Stillinger-Weber (force field) predicts that Cd3Zn3S4Se2 in P3m1 (-1% biaxial strain in the (0001) plane) has a volume of 22.9 Å³/atom.
PET-OMAD-S+D3(BJ) (machine-learned potential) predicts that ordered InP0.5As0.5 in P3m1 has a volume of 26.0 Å³/atom.